formula & system & theory & remark & result \\
\hline
homogeneous gas-phase protolytic reaction between Nb(OH)3Cl2 and H2O producing Nb(OH)4Cl and HCl & - & ωB97M-V//ωB97X-D3(BJ) & this method missed its lab check on transition metals' reaction enthalpies & ΔrH(298 K) 7.9 kJ/mol; reaction free energy ΔG at 100 °C and 1 bar 11.4 kJ/mol; reaction free energy ΔG at 200 °C and 1 bar 12.1 kJ/mol; reaction free energy ΔG at 300 °C and 1 bar 12.6 kJ/mol; reaction free energy ΔG at 400 °C and 1 bar 12.9 kJ/mol \\
the gas-phase ligand exchange Sn(CH3)4 + Si2H6 → SnH(CH3)3 + CH3SiH2SiH3 & - & PBE0-D3(BJ)//ωB97X-D3(BJ) & not checked against measurements & ΔrH(298 K) -16.0 kJ/mol \\
gas-phase reaction Rh(EtCp)(CO)2 + NH2 ⟶ Rh(cyclo[C(CH2CH2)CHCHCHCH])(CO)2 + NH3, an abstraction & - & ωB97M-V//ωB97X-D3(BJ) & this method missed its lab check on transition metals' reaction enthalpies & ΔrH(298 K) -23.9 kJ/mol; reaction free energy ΔG at 100 °C and 1 bar -26.8 kJ/mol; reaction free energy ΔG at 200 °C and 1 bar -27.9 kJ/mol; reaction free energy ΔG at 300 °C and 1 bar -29.0 kJ/mol; reaction free energy ΔG at 400 °C and 1 bar -30.3 kJ/mol \\
gas-phase proton-transfer ligand exchange between SnCl2 and HN(CH3)2 forming Sn(N(CH3)2)Cl + HCl & - & CCSD(T)//ωB97X-D3(BJ) & - & ΔrH(298 K) 59.6 kJ/mol \\
gas-phase abstraction MoH2(EtCp)2 + O → MoH(EtCp)2 + OH & - & r2SCAN-D4//ωB97X-D3(BJ) & the same calculation in ωB97M-V missed its lab check on transition metals' reaction enthalpies & ΔrH(298 K) -155.4 kJ/mol \\
homogeneous gas-phase protolytic reaction between Sn(CH3)2Cl2 and HCl producing Sn(CH3)Cl3 and CH4 & - & ωB97M-V//ωB97X-D3(BJ) & - & ΔrH(298 K) -89.8 kJ/mol; reaction free energy ΔG at 100 °C and 1 bar -85.0 kJ/mol; reaction free energy ΔG at 200 °C and 1 bar -83.6 kJ/mol; reaction free energy ΔG at 300 °C and 1 bar -81.9 kJ/mol; reaction free energy ΔG at 400 °C and 1 bar -80.1 kJ/mol \\
gas-phase protolysis Al(CH3CH(CH3)O)(CH3)2 + CH3OH → Al(CH3CH(CH3)O)(CH3O)(CH3) + CH4 & - & PW6B95-D3(BJ)//ωB97X-D3(BJ) & - & ΔrH(298 K) -140.5 kJ/mol \\
gas-phase protolysis Rh(EtCp)(cod) + HI → Rh(cod)I + EtCpH & EtCpH: 1-ethylcyclopentadiene, cod: 1,5-cyclooctadiene & PW6B95-D3(BJ)//ωB97X-D3(BJ) & the same calculation in ωB97M-V missed its lab check on transition metals' reaction enthalpies & ΔrH(298 K) 51.1 kJ/mol \\
gas-phase formation of Ir(SiCl3)(CO)3 and HCl from IrCl(CO)3 and SiHCl3 by silylation & - & ωB97M-V//ωB97X-D3(BJ) & not checked against measurements & ΔrH(298 K) 13.8 kJ/mol; reaction free energy ΔG at 100 °C and 1 bar 22.4 kJ/mol; reaction free energy ΔG at 200 °C and 1 bar 25.2 kJ/mol; reaction free energy ΔG at 300 °C and 1 bar 28.1 kJ/mol; reaction free energy ΔG at 400 °C and 1 bar 30.9 kJ/mol \\
ligand-exchange pathway from HfCl4 + In(CH3)3 to Hf(CH3)Cl3 + In(CH3)2Cl in the gas phase & - & ωB97M-V//ωB97X-D3(BJ) & not checked against measurements & ΔrH(298 K) 21.5 kJ/mol; reaction free energy ΔG at 100 °C and 1 bar 18.1 kJ/mol; reaction free energy ΔG at 200 °C and 1 bar 16.7 kJ/mol; reaction free energy ΔG at 300 °C and 1 bar 15.3 kJ/mol; reaction free energy ΔG at 400 °C and 1 bar 13.8 kJ/mol \\
gas-phase abstraction reaction of F atoms with SiH3N(CH3)2 to give SiH3N(CH2)(CH3) and HF & - & PW6B95-D3(BJ)//ωB97X-D3(BJ) & - & ΔrH(298 K) -182.0 kJ/mol \\
gas-phase addition of GeH4 to OsO4 to form OsO2(GeH3O)(OH) & - & PW6B95-D3(BJ)//ωB97X-D3(BJ) & not checked against measurements & ΔrH(298 K) -149.4 kJ/mol \\
gas-phase abstraction Co(EtCp)2 + OH → Co(cyclo[C(CH2CH2)CHCHCHCH])(EtCp) + H2O & - & PW6B95-D3(BJ)//ωB97X-D3(BJ) & the same calculation in ωB97M-V missed its lab check on transition metals' reaction enthalpies; a species has a lower, rearranged form & ΔrH(298 K) -67.5 kJ/mol \\
gas-phase reaction Rh(Me-amd)(CO)2 + HBr → RhBr(CO)2 + HMe-amd & HMe-amd: N,N'-dimethylacetamidine, Me-amd: N,N'-dimethylacetamidinate & PW6B95-D3(BJ)//ωB97X-D3(BJ) & the same calculation in ωB97M-V missed its lab check on transition metals' reaction enthalpies & ΔrH(298 K) 23.0 kJ/mol \\
the gas-phase abstraction Si(CH3)3(N(CH3)2) + F → Si(CH2)(CH3)2(N(CH3)2) + HF & - & ωB97M-V//ωB97X-D3(BJ) & - & ΔrH(298 K) -136.9 kJ/mol; reaction free energy ΔG at 100 °C and 1 bar -145.3 kJ/mol; reaction free energy ΔG at 200 °C and 1 bar -147.5 kJ/mol; reaction free energy ΔG at 300 °C and 1 bar -149.7 kJ/mol; reaction free energy ΔG at 400 °C and 1 bar -152.0 kJ/mol \\
the gas-phase ligand exchange WHF5 + SiH4 → WH2F4 + SiH3F & - & PBE0-D3(BJ)//ωB97X-D3(BJ) & not checked against measurements & ΔrH(298 K) -31.9 kJ/mol \\